DFT results

crystal	case	functional	remark	result
reaction Al(N(CH3)2)Br2* → Al(N(CH3)2)Br* + Br* on Al-terminated D023-ZrAl3(110)	-	rev-vdW-DF2	this method puts whole depositions too far uphill	reaction energy (each species adsorbed separately) -0.09 eV
the reaction Rh(cyclo[CCHCHCHCH])(C2H4)2* → Rh(C2H4)2* + cyclo[CCHCHCHCH]* on Rh(100)	-	RPBE//rev-vdW-DF2	this method puts whole depositions too far uphill; an adsorbate's ring lies on the surface, and has nearly left its metal	reaction energy (each species adsorbed separately) 0.04 eV
reaction ScBr<sub>3</sub>* + H* → ScBr<sub>2</sub>* + HBr* on Sc/Si-terminated ScSi(010) (axes c < a < b)	-	r2SCAN+rVV10//rev-vdW-DF2	this method puts whole depositions too far uphill	reaction energy (each species adsorbed separately) 3.24 eV
reaction Ru(dmbd)(CO)2* → Ru(CO)2* + dmbd* on Al/Ru-terminated RuAl(110)	dmbd: 2,3-dimethylbutadiene	rev-vdW-DF2	this method puts whole depositions too far uphill	reaction energy (each species adsorbed separately) -0.16 eV
amorphous ZnSnO3	reaction Zn-O + H2O → Zn-OH + H-O of one molecule with one Zn-O bond, mean over 3 typical bonds	PBE0-D3(BJ) on r2SCAN+rVV10 geometries	the same calculation in r2SCAN+rVV10 missed its lab check on reaction energies; a learned potential made the glass; the search is unsure in glasses with a metal; the search may have missed a lower form; at some sites the energy may include a settling of the glass	reaction energy (from the free gas and the empty glass, negative if favourable) 1.12 eV
the reaction OCHCH2CO* → CHCH2CO* + O* on Ir(100)	-	RPBE//rev-vdW-DF2	not checked against measurements	reaction energy (each species adsorbed separately) -0.24 eV
reaction acac* → CH3C(CH)O* + CH3CO* on Co/Si-terminated CoSi2(110)	acac: acetylacetonate	RPBE//rev-vdW-DF2	not checked against measurements	reaction energy (each species adsorbed separately) -0.21 eV
CH<sub>3</sub>CHCH_ads → CH<sub>2</sub>CHCH_ads + H_ads on aluminum-terminated NiAl(100)	-	optB88-vdW//rev-vdW-DF2	not checked against measurements	reaction energy (each species adsorbed separately) -0.50 eV
Ge(110), with one H on each top Ge atom	etch step (*Ge)(*GeH)2GeCl + Cl2(g) → (*Ge)(*GeH)GeCl2 + *GeHCl (Cl2 breaking the Ge-Ge chain bond), 1.36 nm² cell	r2SCAN+rVV10	not checked against measurements; a ligand bridges two atoms, which the equation doesn't show; other bonds change too	reaction energy (from the separated reactants to the product) -0.83 eV
(101) α-cristobalite SiO<sub>2</sub> bearing 4.9 NH<sub>2</sub> groups per nm²	etch step (*O)3SiF + HF(g) + H2O(g) → (*O)2SiF2 + *OH + H2O(g) (HF breaking the Si-O back bond, with H2O as the proton's relay), lateral cell size: 1.63 nm²	HSE06-D3(BJ)//r2SCAN+rVV10	not checked against measurements; the surface is metastable, as it has a lower form	reaction energy (from the separated reactants to the separated products) 0.17 eV; reaction energy (from the separated reactants to the separated products, at the best site found) -0.37 eV; reaction energy (from the separated reactants to the adsorbed products, before desorption) -0.29 eV
amorphous Si3N4 with 4.3 NH2 and 4.3 NH per nm²	reaction NH2* + H2O2 → OOH* + NH3 (surface group's replacement), computational cell spanning 1.16 nm^2	RPBE//r2SCAN+rVV10	not checked against measurements; its edge-sharing tetrahedra may be unusually reactive; one patch of a glass that a learned potential made	reaction energy (from the separated reactants to the separated products) -0.30 eV; reaction energy (from the separated reactants to the adsorbed products, before desorption) -0.29 eV; desorption energy of the gaseous product -0.01 eV
reaction Ru(CH2CHCHCH2)(PhEt)* → Ru(CH2CHCHCH2)* + PhEt* on Ru(0001)	PhEt: ethylbenzene	RPBE//rev-vdW-DF2	this method puts whole depositions too far uphill; a bond is so stretched that an adsorbate may be little more than its pieces	reaction energy (each species adsorbed separately) -0.75 eV
LaF<sub>3</sub>(0001) surface	ligand transfer F* + SiI4 → I* + SiFI3, which hands I to a top La atom (originally bonded to 9 F), in-plane supercell area: 1.33 nm2	rev-vdW-DF2//r2SCAN+rVV10	not checked against measurements; other bonds change too	reaction energy (from the separated reactants to the separated products) -0.55 eV; reaction energy (from the separated reactants to the adsorbed products, before desorption) -1.22 eV; desorption energy of the gaseous product 0.67 eV
x = 1.75 composition of a-SiOₓ modeled by Si<sub>40</sub>O<sub>70</sub>	reaction Si-O + HBr → Si-Br + H-O of one molecule with one Si-O bond, one reaction site chosen for its low-lying saddle point, scissile bond 1.65 Å, target Si with a first shell of 3 O and 1 Si, leaving O shared by 2 Si at an angle of 135°	r2SCAN+rVV10	this method missed its lab check on reaction energies; the glass is a bond-switching model	reaction energy (from the free gas and the empty glass, negative if favourable) -0.17 eV
hydroxylated m-HfO<sub>2</sub>(001) surface with 7.6 nm⁻² of bridging OH	reaction O-TaCl4* + H2O → O-TaCl3(OH)* + HCl (co-reactant's ligand exchange; following O-H* + TaCl5 → O-TaCl4* + HCl; the grafted Ta is bonded to two O of the surface), computational cell spanning 1.06 nm^2	HSE06-D3(BJ)//r2SCAN+rVV10	not checked against measurements; other bonds change too	reaction energy (from the separated reactants to the separated products) 0.32 eV
a-SiC:H with 42 at.% H (modeled as Si<sub>40</sub>C<sub>44</sub>H<sub>60</sub>)	reaction Si-CH3 + H2S → Si-SH + CH4 of one molecule with one Si-CH3 bond, one 1.85 Å bond, chosen for its low-lying saddle point, between the attacked Si (bonded to 4 C) and the leaving C (bonded to 3 H and 1 Si, at 105°, 111° and 116° to the bond)	r2SCAN+rVV10	this method missed its lab check on reaction energies; the glass is a bond-switching model	reaction energy (from the free gas and the empty glass, with the by-product removed to the gas, negative if favourable) -0.73 eV
otherwise clean Si (001)-2×1 surface with −1.5% in-plane lattice strain	reaction SiH3* → SiH2* + H* (decomposition of an adsorbed fragment; the group's H moves to a surface Si atom that is three or more bonds from its site, and its Si atom bonds to a surface Si atom that is two bonds from its site) at the two atoms of one dimer (Si-SiH3 and Si-H), 2.29 nm² simulation cell	rev-vdW-DF2//r2SCAN+rVV10	not checked against measurements; a bare dimer is flat rather than buckled in some state	reaction energy -0.33 eV; reaction energy (to the product, at the best site found) -0.79 eV
a-Al<sub>2</sub>SiO<sub>5</sub>	reaction Si-O + HCl → Si-Cl + H-O of one molecule with one Si-O bond, attack on Si with 4 O ligands, at one bond of length 1.57 Å selected for a low TS, leaving O attached to 1 Si and 1 Al at 134° relative to the bond	PBE0-D3(BJ) on r2SCAN+rVV10 geometries	the same calculation in r2SCAN+rVV10 missed its lab check on reaction energies; a learned potential made the glass; other bonds change too; the search is unsure in glasses with a metal; the attacked bond doesn't fully break; includes a lasting rearrangement of the glass	reaction energy (from the free gas and the empty glass, negative if favourable) 0.16 eV
CH<sub>3</sub>CH(CH<sub>3</sub>)NC(CH<sub>2</sub>)NC(CH<sub>3</sub>)CH<sub>3</sub>* → CH<sub>3</sub>CH(CH<sub>3</sub>)NC(CH<sub>2</sub>)NC(CH<sub>2</sub>)CH<sub>3</sub>* + H* on Al/Cu-terminated η2-CuAl(001) (axes b < c < a)	-	RPBE//rev-vdW-DF2	not checked against measurements	reaction energy (each species adsorbed separately) -0.32 eV
elementary step Mo(NH<sub>3</sub>)I<sub>3</sub>* → Mo(NH<sub>2</sub>)I<sub>3</sub>* + H* on β-Mo<sub>2</sub>N(001) (Mo/N termination)	-	RPBE//rev-vdW-DF2	this method puts whole depositions too far uphill; close to its periodic image, so may depend on the cell's size; the program warned about an electronic state	reaction energy (each species adsorbed separately) -1.02 eV
MoF<sub>2</sub>* → MoF* + F* on the Mo/Si-terminated (110) surface of tetragonal MoSi<sub>2</sub>	-	optB88-vdW//rev-vdW-DF2	this method puts whole depositions too far uphill	reaction energy (each species adsorbed separately) 0.28 eV
hydroxylated α-Al<sub>2</sub>O<sub>3</sub> (0001) with a bridging OH density of 15.3 nm⁻²	reaction O-H* + O-W(NtBu)2(NMe2)* → (O)2W(NtBu)2* + HNMe2 (later ligand exchange; following O-H* + W(NtBu)2(NMe2)2 → O-W(NtBu)2(NMe2)* + HNMe2; the grafted W is bonded to one O and two OH of the surface), computational cell spanning 1.37 nm^2	r2SCAN+rVV10	not checked against measurements	reaction energy (to the separated products, at the best site found) 0.91 eV; reaction energy (to the adsorbed products, before desorption) -0.02 eV
MgF<sub>2</sub>(110) surface	ligand transfer F* + SiHCl(CH3)2 → H* + SiFCl(CH3)2, which hands H to a top Mg atom (originally bonded to 5 F), in-plane supercell area: 1.58 nm2	HSE06-D3(BJ)//r2SCAN+rVV10	not checked against measurements; the ligand ends on another atom	reaction energy (from the separated reactants to the separated products) 0.93 eV; desorption energy of the gaseous product 0.37 eV
Ta(CH<sub>3</sub>)<sub>2</sub>(NH<sub>2</sub>)Cl<sub>2</sub>(ads) → Ta(CH<sub>3</sub>)<sub>2</sub>Cl<sub>2</sub>(ads) + NH<sub>2</sub>(ads) on ε-TaN(10-11) (N termination)	-	optB88-vdW//rev-vdW-DF2	this method puts whole depositions too far uphill; a bond is so stretched that an adsorbate may be little more than its pieces	reaction energy (each species adsorbed separately) -0.73 eV